## tetragonal Sr2Ca2SbBiSe (space group I4mm)
DFT-r2SCAN results
hole mass (harmonic mean over directions): 0.347 m_e

## chalcopyrite CuBSe2, at 6 GPa
DFT-r2SCAN results
volume: 16 Å³ per atom